Simulation summary

MnMgF<sub>4</sub> in No. 36 by GGA-PBE => magnetic moment 0.0 μB/atom
MgRb<sub>2</sub>S<sub>2</sub> in No. 72 by HSEsol => calculated electronic band gap 3.7 eV
BeNaSiF<sub>7</sub> in No. 146 by r²SCAN => formation enthalpy -3.2 eV/atom
In<sub>3</sub>Pt<sub>2</sub> in No. 194 by r²SCAN => formation enthalpy -0.5 eV/atom
PaO2I in P-3m1 by r2SCAN+rVV10 => calculated density 8.58 g/cm^3, cohesive energy 6.61 eV/atom
Ba<sub>3</sub>Mg<sub>2</sub>C<sub>6</sub>O<sub>16</sub> in No. 2 by r²SCAN => calculated E<sub>g</sub> (direct) 3.48 eV
Cr<sub>2</sub>Cu<sub>2</sub>B<sub>2</sub>O<sub>11</sub> in No. 12 by GGA-PBE => largest atom-resolved magnetic moment 0.39 μB, net magnetization 0.00 T, energy by which FM order is favored over the best competing order -26 meV per magnetic atom
potassium tetrafluorochlorate (KClF<sub>4</sub>) in No. 140 by r2SCAN+rVV10 => magnetic moment 0.0 μB/atom
NaVTcO5 in C2/c by r²SCAN => formation enthalpy -2.2 eV/atom
Th<sub>2</sub>KSbSe<sub>3</sub> in No. 9 by r2SCAN+rVV10 => formation enthalpy -1.6 eV/atom
cubic perovskite calcium ferrate(IV) in No. 221 by r²SCAN => volume 11 A^3/atom
AgMgLiC<sub>4</sub> in No. 13 by r²SCAN => calculated density 2.57 g/cm^3, energy relative to competing phases 508 meV per atom, cohesive energy 4.81 eV/atom